Computed values

the dissociation of Ir(acac)3* into Ir(acac)2* and acac* on Ir(211) with 2.2 preadsorbed B atoms per nm² (1.82 nm² cell, acac: acetylacetonate) was studied in rev-vdW-DF2 (remark: DFT didn't follow the whole path), where its d_TS(Ir-O), breaking bond equals 2.01 angstrom, its abs(ν_imag) at the TS, rigid slab equals 118 cm^-1, its transition-state net Bader charge of the adsorbate equals -0.42 e and its zero-point energy correction to the forward activation energy equals -0.08 eV.